IrRu3Pt2Ni2Si8 (Cm, monoclinic); N12; enthalpy of formation: -0.7 eV/atom
HfTiPt9In (I4/mmm, tetragonal); PBEsol; cell volume per atom: 15 Å³/atom
PtNi2Cu3 (R-3m, rhombohedral); PBEsol (remark: without LO-TO splitting); highest-frequency Γ mode without LO–TO splitting: 278 cm⁻¹
Zn3SeTe2 (Cc, monoclinic), (010) surface, 18.8 Å film; GAM; electron affinity: 3.7 eV